r²SCAN+rVV10 predicts that an adsorbed Ag monomer on Cu(111) stretched biaxially by 1.5% (remark: not checked against measurements) has a hopping diffusion barrier in the easiest direction of 0.047 eV.